Within DFT-PBEsol, HfO2, polar orthorhombic Pca21 structure, O sublattice 1.56% vacant with no charge compensation ((001) film, ε_biaxial = 0%, Hf32O63 per cell) (remark: not checked against measurements) is found to have an a lattice parameter of 5.227 Å, a b of 5.017 Å and a c-axis lattice constant of 5.033 Å.
Zr on Cu's site in Cu2O (space group Pn-3m) was studied in r²SCAN with HSE06 band edges (remark: a further charge may be stable), where its highest thermodynamically stable charge state equals 3 e and its lowest stable charge state equals 1 e.
Within r²SCAN on r²SCAN+rVV10 geometries, a C atom (in C3H5O2; bonded to 2 O and C) of reacted EtCOOH (split into C3H5O2 (on Si) and H (on O)) on dehydrated amorphous SiO2 with strained, exposed Si sites and 1.4 free OH/nm² (coverage 0.69 × 10¹⁴ cm⁻²) (remark: one small patch, and a learned potential made the glass; the surface is metastable, as it has a lower form; other products may be lower; less sure, as electrons probably drifted into a level that the hole pulls down) is found to have a QTAIM charge of C in the presence of the core hole, including the hole's charge of 0.48 e and a core-hole-induced increase in the adsorbate's Bader electron count (overestimates CT) of 0.12.
The reaction O-[C3H9Si]* + Ru(EtCp)2 → O-Ru(EtCp)* + [C3H9Si]EtCp (Ru(EtCp)2 = bis(ethylcyclopentadienyl)ruthenium) at a full inhibitor layer of (dimethylamino)trimethylsilane (bound by SiMe3(NMe2) + H* → SiC3H9* + C2H7N; 3.4 per nm²), less one molecule per cell, on a-InGaZnO4 slab with 6.9 surface OH per nm² (1.16 nm² supercell) was studied in rev-vdW-DF2//r²SCAN+rVV10 (remark: not checked against measurements; from a constrained structure, not a true saddle; one patch of a glass that a learned potential made; the slab has a lower form), where its transition-state energy referenced to the reactants at infinite separation equals 5.02 eV and its activation energy from the adsorbed state equals 5.70 eV.
Within r²SCAN+rVV10 on rev-vdW-DF2 geometries, an ordered monolayer of the phosphonic acid C12H11O3P (R-PO(OH)2 → RPO3H* + ½ H2, R = biphenyl-4-yl) on pristine (111) facet of Cu (remark: this kind of calculation missed its lab check) is found to have a SAM packing density with the lowest energy per adsorbate (3.64 vs 4.55 vs 5.21) of 3.64 molecules/nm².
the gas-phase reaction V(OMe)4 + H2O → V(OH)(OMe)3 + MeOH was studied in PBE0-D3(BJ) (remark: not checked against measurements; the barrier from the reactants' complex may be much higher), where its one-step activation enthalpy at 298 K relative to the separated reactants equals 16.2 kJ mol⁻¹ and its entropic term ΔS‡ of the one-step barrier at 298 K and 1 bar, measured from separated reactants equals -165 J/(mol K).
Within optB88-vdW//r²SCAN+rVV10, the reaction HfCp(NMe2)3 → Hf(C5H5)(NMe2)2* + NMe2* (HfCp(NMe2)3 = (cyclopentadienyl)tris(dimethylamido)hafnium) on W(110) + (2×1)-O(3-fold hollow) at θ = 1/2 (1.13 nm² supercell) (remark: not checked against measurements) is found to have a reaction energy from the separated reactants to the adsorbed products of -2.19 eV.
Within B3LYP-D4/C-PCM, the second transition state in the aqueous cleavage of the P-O bond of [PH(O)2-OCH2CH3]⁻ by OH⁻ (3 further explicit waters, etchant at 1 mol/L, associative path; at this point: P-O breaks and H transfer) (remark: continuum solvation is poor at so high a charge) is found to have a P–O(leaving group) distance of 2.062 Å and an imaginary frequency magnitude of 126 cm-1.
A C atom (bonded to H, 2 C and Pt) of intact adsorbed Pt(MeCp)Me3 on clean NiSi(010) surface (indexed in Pnma with b as the shortest axis) (coverage 0.89 × 10¹⁴ cm⁻²) was studied in PBEsol ΔSCF on r²SCAN+rVV10 geometries (remark: not checked against measurements; the thin slab distorts; the surface is metastable, as it has a lower form; partly dissociated, with a bond stretched by over 18%; at best metastable, as a reacted form is lower), where its core-level C 1s binding-energy shift (relative to C bonded to H, 2 C and Pt in gaseous Pt(MeCp)Me3, 1.41, 1.43 and 2.33 Å from its heavy neighbours, after adding the adsorbate-free surface's work function) equals -1.27 eV.
An H atom (neighbours Ga at 1.71 Å (which has 4 O), Zn at 1.77 Å (4 O); nearest O at 2.35 and 2.41 Å) at interstitial H (charge -1; as H on metal; nearest metals Ga at 1.7 Å, Zn at 1.8 Å, Ga at 2.2 Å, Ga at 2.6 Å and In at 3.5 Å) in amorphous In-Ga-Zn oxide (In:Ga:Zn = 1:3:6) was studied in HSE06 on r²SCAN geometries (remark: such values missed their lab check, which had only other elements; a learned potential made the glass; usually not the lowest form at this charge), where its ²H quadrupole coupling C_Q (eQV_zz/h) equals 0.056 MHz and its electric-field-gradient (EFG) asymmetry η equals 0.23.
Within PBE0-D3(BJ)//ωB97X-D3(BJ), the I-loss channel forming BH⁻ in DEA to gaseous BHI (remark: not checked against measurements) is found to have a thermochemical threshold at 0 K of 2.82 eV.
Within transition-state theory on optB88-vdW//r²SCAN+rVV10, pinacolborane adsorbed on clean (0001) surface of ruthenium (1.01 nm² supercell, gas pressure 10 Pa) (remark: not checked against measurements) is found to have a base-10 logarithm of the equilibrium fractional coverage of the intact adsorbate at 250 °C, without reactions of -6.4.
Within TASK on r²SCAN geometries, c-Ge (Fd-3m) containing 1.4×10²¹ Sn atoms per cm³ on lattice sites (3.12 at.%) (periodic neutral impurities, r2SCAN lattice of the undoped host, spin-orbit coupling neglected, conduction band minimum taken at the L point) (remark: not checked against measurements) is found to have a conduction-band velocity normalised to the undoped value, after correction for supercell folding, at the energy to which one electron per dopant would fill the band of 1, an unfolded conduction band (CB) weight at the Fermi level for an electron density equal to the dopant density of 97 %, a projection of the conduction band onto Sn atoms at the Fermi energy for one electron per dopant atom of 2.6 % and a contribution of the replaced host atom to the conduction band before doping, at the Fermi level for one electron per dopant of 3.1 %.
GB diffusion of Ge in fcc Al, Σ9 (221)[1-10] symmetric tilt boundary was studied in DFT-PBEsol (remark: the same calculation in r2SCAN missed its lab check), where its activation energy for migration of the Ge–vacancy pair on Al sites along [1-10] equals 0.17 eV, its activation energy for migration of the Ge–vacancy pair on Al sites along [11-4] equals 0.38 eV, its energy barrier for Ge interstitial or interstitialcy migration along [1-10] equals 0.33 eV and its energy barrier for Ge interstitial or interstitialcy migration along [11-4] equals 0.62 eV.
Within r²SCAN-D4/SMD//B3LYP-D4, the aqueous cleavage of the Si-O bond of SiF3-OAs(OH)2 (a cluster model of arsenic-doped oxide) by H3PO4 (3 further explicit waters, etchant at 1 mol/L, an alternative to the lowest path found, associative path) (remark: this method missed its lab check) is found to have a Gibbs free energy barrier at 25 °C (largest rise from the reactants or any preceding minimum) of 54.6 kJ mol⁻¹.
Within rev-vdW-DF2, an ordered monolayer of the alkyne C8H6 (R-C≡CH → RCC* + ½ H2, R = phenyl) on pristine (110) facet of Mo (3.58 molecules per square nanometre, with 1 in the computational cell) (remark: this kind of calculation missed its lab check; such changes were mostly too negative) is found to have a ΔΦ of -0.73 eV.
A Be substitutional (Be_Si) in diamond cubic Si (space group Fd-3m) (charge -1, spin 1/2, about C3v symmetry, nucleus: Si with 1 Be at 2.20 Å and 3 Si at 2.35 to 2.37 Å, 3.65 Å from the atom with the most spin, mean of 3 alike) was studied in DD-PBE0 on HSE06 geometries (remark: probably depends on the cell's size), where its local spin population from Voronoi analysis equals 0.023 electrons.
Within HSE06 + transition-state theory with a kT/h prefactor, a regular Si-O bond near the interface of HfO2/SiO2 on Si0.75Ge0.25(001) strained to Si (0.5 Å into the amorphous SiO2 from interface 1, the upper (001) face of Si0.75Ge0.25 against SiO2, total charge 0, reaction: Si-O + HF → Si-F + H-O) (remark: one path at one site in one model; may include a change elsewhere in the stack; not checked against measurements) is found to have a decadic logarithm of the forward rate constant in 1/s, corrected for zero-point energy, at 125 °C of 1.5, a decadic logarithm of the forward rate constant in 1/s, corrected for zero-point energy, at 400 °C of 6.4, a log10 of the reverse-reaction rate per second with zero-point vibrational energy correction, 125 °C of 1.5 and a log10 of the reverse-reaction rate per second with zero-point vibrational energy correction, 400 °C of 6.4.
A freestanding 4.99-nm-thick (110)-oriented thin film of CoAl (space group Pm-3m) (25 ML thick) was studied in r²SCAN on rescaled PBEsol geometries, where its density of states at the Fermi level equals 0.321 states/(eV atom).
Within DFT-r2SCAN, Rh incorporated on the Ti sublattice (Rh_Ti) in tetragonal BaTiO3 (remark: the perfect host is probably unstable at 0 K; the spin is unsure) is found to have an on-site magnetic moment of Rh in the +1 charge state, integrated over the PAW sphere of 1.06 μB, an on-site magnetic moment of Rh in the 0 charge state, integrated over the PAW sphere of 0.60 μB and an on-site magnetic moment of Rh in the -2 charge state, integrated over the PAW sphere of 0.81 μB.
Cd incorporated on the Ga sublattice complexed with an interstitial H atom (Cd_Ga–H_i) in wurtzite GaN (charge 0, Cs symmetry, atom: the defect's H, with 1 N as neighbours) was studied in DFT-r2SCAN, where its highest local vibrational mode (LVM) frequency with only this atom allowed to move equals 3206 cm-1, its Einstein wavenumber along the intermediate principal axis (all other atoms fixed) equals 1009 cm-1 and its ν̃_E (softest axis, all other atoms fixed) equals 967 cm-1.
wurtzite AlN with La on 8.33% of the cation sites ((0001) film at +2% biaxial strain, one quasi-random Al44La4N48 cell, uniform polarization reversal through the layered hexagonal structure) was studied in r²SCAN+rVV10 (remark: not checked against measurements), where its switching barrier E_b equals 323.2 meV per formula unit, its end-point energy difference of the switching path (final minus initial) at fixed dopant arrangement equals 1.1 meV per formula unit and its spontaneous polarization P_s (half the switched charge along c) equals 117.9 μC/cm2.
Within r²SCAN+rVV10, the reaction [C5H7O2]* + Ru(EtCp)(dmpd) → dmpd* + [C5H7O2]Ru(EtCp)* (Ru(EtCp)(dmpd) = (2,4-dimethylpentadienyl)(ethylcyclopentadienyl)ruthenium) at a full inhibitor layer of acetylacetone (enol) (bound by Hacac → C5H7O2* + ½ H2; 3.4 per nm²), less one molecule per cell, on TiN (100), bare (1.78 nm² supercell) (remark: not checked against measurements; a structure isn't fully relaxed; from a constrained structure, not a true saddle) is found to have a transition-state energy referenced to the reactants at infinite separation of 4.77 eV.
free-standing single layer of 2H-MoTe2 with one Mo atom removed was studied in dielectric-dependent range-separated hybrid r²SCAN (remark: the defect holds the carrier little better than the perfect sheet does; a charge is only barely stable; such values missed their lab check), where its (-/2-) thermodynamic transition level above the valence band edge equals 1.78 eV, its (-/2-) thermodynamic transition level below the conduction band edge equals 0.12 eV and its (-1/-2) transition level referenced to vacuum equals -3.61 eV.
Within harmonic transition-state theory on r²SCAN+rVV10//rev-vdW-DF2, the reaction CH2OH* → HCHO* + H* on Si-terminated NiSi2(111) (remark: the same calculation in rev-vdW-DF2 missed its lab check on barriers) is found to have a log10 k_fwd (s⁻¹) at 200 °C of 2.0, a log10 k_fwd (s⁻¹) at 300 °C of 3.7, a log10 k_fwd (s⁻¹) at 400 °C of 4.9 and a log10(k_rev/s⁻¹) at 300 °C, per site at unit coverages of 1.4.
Within r²SCAN on HSE06 geometries, C incorporated on the N sublattice complexed with a N vacancy (C_N–V_N) in wurtzite AlN (space group P6_3mc) (charge -1, spin 1/2, about Cs symmetry, nucleus: N with 4 Al at 1.86 to 1.91 Å, 1.9 Å from the atom with the most spin, mean of 2 alike) is found to have a local spin population from Voronoi analysis of 0.036 electrons.
Within HSE06 on r²SCAN geometries, an O atom (bonded to 4 In; 2.84 Å from the defect) at an O vacancy (charge 0; the missing O was bonded to 2 In and 2 Zn; nearest metals Zn at 1.6 Å, In at 1.9 Å, In at 2.2 Å, Zn at 2.4 Å and In at 3.5 Å) in amorphous In-Ga-Zn oxide (In:Ga:Zn = 2:1:1) (remark: such values missed their lab check; a learned potential made the glass) is found to have a ¹⁷O quadrupole coupling C_Q (eQV_zz/h) of 2.06 MHz.
Within r²SCAN-D4//ωB97X-D3(BJ), the gas-phase dissociative ionization e⁻ + MeCN → CH2CN + H⁺ + 2 e⁻ (parent molecule: acetonitrile) is found to have a thermochemical threshold at 0 K of 17.40 eV.
Within r²SCAN-D4//ωB97X-D3(BJ), the gas-phase ion-pair formation e⁻ + AlMe(NiPr2) → AlMe⁺ + NiPr2⁻ + e⁻ (remark: not checked against measurements) is found to have a thermochemical threshold at 0 K of 9.32 eV.
a bilayer of α-In2Se3 (fourfold side down) in AbBcA CbBaC stacking (anion positions in capital letters, lowest atomic plane first) was studied in r²SCAN+rVV10 (remark: rough, as the gap is nearly or fully closed; a layer's own planes slip at some shifts, so it may keep its form only by symmetry), where its vertical distance between the nearest atomic planes of adjacent layers equals 3.099 Å, its interlayer C-mode frequency (rigid-layer approximation) equals 12.1 cm-1 and its layer-breathing mode (LBM) frequency for rigid layers equals 21.1 cm-1.
Within DD-PBE0 on r²SCAN geometries, an extra In atom in hydrogenated amorphous silicon, with 10% H (charge +1, Fermi level at mid-gap, mean over cells' lowest sites) (remark: not checked against measurements; a learned potential made the glass) is found to have a formation energy with μ_In set to the energy of an isolated In atom of -2.36 eV.
Within LDA on r²SCAN+rVV10 geometries, an unsupported (110) slab of rutile TiO2 (space group P42/mnm) containing 4 cation layers (cell: 2×1, cell area: 38 Å², HF uptake: 4 per face per cell) (remark: not checked against measurements; these methods wrongly put other TiO2 phases below rutile) is found to have an excess energy over bulk rutile (space group P42/mnm) and isolated HF at 0 K of -378.9 meV per cation.